First-principles data

| formula | case | method | nuclear quadrupole coupling constant (NQCC) of gallium-69 [MHz] | local spin population from Voronoi analysis [electrons] |
|---|---|---|---|---|
| GaN | cadmium-for-gallium substitution paired with an interstitial lithium atom, charge +1, spin 1/2, about Cs symmetry, nucleus: Ga with 4 N at 1.92 to 2.00 Å and 1 Li at 2.41 Å, 5.25 Å from the atom with the most spin, mean of 2 alike | PBEsol on HSE06 geometries | 16.2 | 0.002 |